{"compound": "Ag1 Al1 Cu6", "space_group": "Cmmm", "method": "PET-OMAD-S (machine-learned potential)", "remark": "doubtful", "ΔE_mix vs. Immm Cu₃Al and Immm Cu₃Ag [meV per atom]": 9.650}